Compound  System  Functional  Remark  Enthalpy change of the reaction at 298 K [kJ mol⁻¹]
exchange reaction SiBr4(g) + In(CH3)3(g) → SiBr3CH3(g) + In(CH3)2Br(g)  -  r2SCAN-D4//ωB97X-D3(BJ)  not checked against measurements  -121.5
gas-phase abstraction Ir(EtCp)(CO)2 + H → Ir(cyclo[C(CHCH3)CHCHCHCH])(CO)2 + H2  -  r2SCAN-D4//ωB97X-D3(BJ)  the same calculation in ωB97M-V missed its lab check on transition metals' reaction enthalpies  -83.9
gas-phase oxidative addition Ir(EtCp)(CO) + SiH2Cl2 → Ir(SiH2Cl)(EtCp)Cl(CO)  -  PBE0-D3(BJ)//ωB97X-D3(BJ)  the same calculation in ωB97M-V missed its lab check on transition metals' reaction enthalpies; strong spin-orbit coupling is left out  -227.0
gas-phase oxidative addition IrCp + H2O → IrHCp(OH)  -  CCSD(T)//ωB97X-D3(BJ)  the same calculation in ωB97M-V missed its lab check on transition metals' reaction enthalpies; strong spin-orbit coupling is left out  -286.2
reaction of W(NH2)Cl4 with NH3 to form W(NH2)2Cl3 and HCl in the gas phase  -  CCSD(T)//ωB97X-D3(BJ)  the same calculation in ωB97M-V missed its lab check on transition metals' reaction enthalpies; strong spin-orbit coupling is left out  7.3
reaction of Ga(CH3O)2(CH3) with CH3OH to form Ga(CH3O)3 and CH4 in the gas phase  -  r2SCAN-D4//ωB97X-D3(BJ)  -  -54.8
the gas-phase protolysis RuHF4 + H2 → RuH2F3 + HF  -  PBE0-D3(BJ)//ωB97X-D3(BJ)  the same calculation in ωB97M-V missed its lab check on transition metals' reaction enthalpies; a species has a lower, rearranged form; a species is a high-lying doublet, not what would really form  86.5
gas-phase reaction Ru(chd)(CO)2 + SiH3NHSiH3 → RuH(N(SiH3)2)(chd)(CO)2  second reactant: a molecular model of an imide bridge; surface modeled: silicon nitride; chd: 1,3-cyclohexadiene  PBE0-D3(BJ)//ωB97X-D3(BJ)  not checked against measurements; the new group bends back onto the metal, which a surface may not allow; a species has a lower, rearranged form; an atom bridges the metal and another atom in the product  -21.5